Computed values

We ran HSE06-D3(BJ) on r²SCAN+rVV10 geometries on a bilayer of H-MoSeTe (Te-Mo-Se from the bottom) on H-MoSeTe (Se-Mo-Te from the bottom) midway between AbA BcB and AbA CaC stacking (stacking sequence read from the bottom up, capital letters denote anions) (remark: not checked against measurements; sensitive to the layer spacing, which this method didn't relax) and found that its total energy referenced to the AbA BcB-stacked structure is 34.23 meV per unit cell. When bilayer WSSe at the midpoint between AbA/BcB and AbA/CaC stacking (bottom layer Se-W-S, top layer S-W-Se, read upward) (+2% in-plane biaxial strain, sites labeled bottom to top, uppercase for anions and lowercase for cations) is calculated with LDA (remark: not checked against measurements), the total energy referenced to the AbA BcB-stacked structure is 20.41 meV per unit cell and the interlayer spacing d (between the facing atomic planes) is 3.001 Å. When a bilayer of H-MoSTe (Te-Mo-S from the bottom) on MoSe2 in AbA AbA stacking (site letters run upward, cations lowercase and anions uppercase, layers constrained to equal in-plane lattice constants) is calculated with rev-vdW-DF2 (remark: not checked against measurements; sensitive to the choice of valence shells), the total energy referenced to the AbA BcB-stacked structure is 68.46 meV per unit cell and the interlayer spacing d (between the facing atomic planes) is 3.953 Å.